Computed values

We ran HSE06 with spin–orbit coupling on conduction electrons in stannous phosphite (SnHPO3) (Cc) and found that its Seebeck coefficient α for a doping density of 1e+18/cm³ at 600 K is -749 uV/K, its Seebeck coefficient α for a doping density of 1e+19/cm³ at 600 K is -551 uV/K, its Seebeck coefficient α for a doping density of 1e+20/cm³ at 600 K is -354 uV/K and its Seebeck coefficient α for a doping density of 1e+21/cm³ at 600 K is -165 uV/K.